First-principles data

A fluorine vacancy defect paired with a fluorine vacancy defect in fluorite calcium difluoride (in its lowest form at each charge) was studied in DD-r2SCAN (remark: not checked against measurements), where its (−/0) CTL above the VBM equals 11.11 eV, its pressure coefficient of the (0/-1) charge transition level with respect to the valence band edge equals 40 meV/GPa and its pressure derivative of the (0/-1) level depth below the conduction-band minimum equals 31 meV/GPa.

Carbon substituting for oxygen paired with silicon substituting for zirconium in m-zirconium(IV) oxide (in its lowest form at each charge) was studied in DFT-HSE06 (remark: its two charges lie on unlike sites or axes; not checked against measurements), where its (2−/2+) CTL above the VBM equals 3.49 eV, its pressure coefficient of the (+2/-2) charge transition level with respect to the valence band edge equals 14 meV/GPa and its pressure derivative of the (+2/-2) level depth below the conduction-band minimum equals -18 meV/GPa.

Bi on Te's site in trigonal Te [P3121] was studied in HSE06 + a hydrogenic model with r2SCAN's band mass (remark: an unsure finite-size correction; spin-orbit coupling matters here, and is left out; this method missed its lab check), where its (−/0) CTL above the VBM equals 0.00 eV and its (−/0) CTL below the CBM equals 0.61 eV.

Within HSEsol, magnesium substituting for aluminum paired with silicon substituting for aluminum in rhombohedral perovskite lanthanum aluminium oxide (in its lowest form at each charge) (remark: not checked against measurements) is found to have a (0/+) CTL above the VBM of 0.17 eV.

Within HISS, Al on C's site in 4H-SiC [P63mc] (on the quasi-cubic site of C, net spin 0 μB at charge +5 and 1 μB at charge +4) (remark: it has rearranged away from the named sites; an unsure charge correction; this method missed its lab check) is found to have a (4+/5+) CTL above the VBM of 0.27 eV and a (4+/5+) CTL below the CBM of 3.41 eV.

Hafnium substituting for aluminum paired with interstitial hydrogen in theta-aluminum(III) oxide [C2/m] (in its lowest form at each charge) was studied in DFT-r2SCAN (remark: not checked against measurements), where its (−/0) CTL above the VBM equals 5.27 eV, its pressure coefficient of the (0/-1) charge transition level with respect to the valence band edge equals 11 meV/GPa and its pressure derivative of the (0/-1) level depth below the conduction-band minimum equals 34 meV/GPa.

Within HSE06 + a hydrogenic model with r2SCAN's band mass, Bi on Sr's site in cubic SrTiO3 [Pm-3m] (remark: spin-orbit coupling matters here, and is left out; the host's gap is unsure) is found to have a (0/+) CTL above the VBM of 3.33 eV and a (0/+) CTL below the CBM of 0.00 eV.

Within HISS, vanadium substituting for hafnium in hafnon (hafnium(IV) silicate) (net spin 2 μB at charge -1 and 3 μB at charge -2) (remark: this method missed its lab check) is found to have a (2−/−) CTL above the VBM of 5.63 eV and a (2−/−) CTL below the CBM of 2.58 eV.

Within DD-r2SCAN, boron substituting for silicon paired with interstitial copper in α-quartz silicon(IV) oxide [P3221] (net spin 0 μB at charge 0 and 1 μB at charge -1) (remark: one charge is never the lowest (negative U)) is found to have a (−/0) CTL above the VBM of 9.14 eV and a (−/0) CTL below the CBM of 1.44 eV.

Within DD-RSH-CAM, interstitial gold in Zn4SeS3 [P-43m] (an ordered alloy) (remark: a lower state may be missing; spin-orbit coupling matters here, and is left out; less sure for a partly filled d or f shell; this method missed its lab check) is found to have a (−/+) CTL above the VBM of 3.19 eV and a (−/+) CTL below the CBM of 0.52 eV.

Within DD-PBE0 on r2SCAN geometries, an extra In atom in amorphous LaAlO3 (mean over cells' lowest sites) (remark: not checked against measurements; a learned potential made the glass) is found to have a (+/3+) CTL above the VBM of 3.54 eV.

A substitutional nitrogen atom paired with interstitial carbon in Si (elemental silicon) (net spin 0 μB at charge +1 and 1 μB at charge 0) was studied in DD-r2SCAN, where its (0/+) CTL above the VBM equals 0.36 eV and its (0/+) CTL below the CBM equals 0.79 eV.